DFT results

r²SCAN gives Mn₂BiSb in P4mm, no. 99 a magnetisation μ0M in r2SCAN of 0.00 T.